DFT results

crystal & system & functional & remark & result \\
\hline
B- and P-doped silica glass with B:P:Si = 3:2:14 (simulated as Si$_{28}$B$_6$P$_4$O$_{75}$) & reaction P-O + HCl → P-Cl + H-O of one molecule with one P-O bond, at one 1.57 Å bond picked as typical, with the attacked P bonded to 4 O, and the leaving O to 1 P and 1 Si at an angle of 123° to the bond, before the molecule comes & r²SCAN+rVV10 & the glass is a bond-switching model & Bader charge on the attacked P atom 3.77 e; net Bader charge on the departing O -1.59 e \\
phosphosilicate glass with one P to eight Si (modelled as Si32P4O74) & reaction P-O + H2S → P-SH + H-O of one molecule with one P-O bond, at one 1.56 Å bond picked as typical, with the attacked P bonded to 4 O, and the leaving O to 1 P and 1 Si at an angle of 153° to the bond, at the transition state & r²SCAN+rVV10 & the glass is a bond-switching model; other bonds change too; the highest of 2 saddles; a higher saddle may lie on the way & Bader charge on the attacked P atom 3.37 e; net Bader charge on the departing O -1.53 e; net Bader charge on the reacting molecule's S -0.38 e; Bader charge on the transferred H atom 0.66 e \\